Computed values

Task: estimate the hybrid DFT (HSE06) result for Be2Zn4S2TeSe3 in C2 (remark: doubtful: it includes the strain energy of another functional's geometry).
Answer: ΔE_mix vs. Imm2 BeZn2SSe2 and Imm2 BeZn2STe2 9.161 meV per atom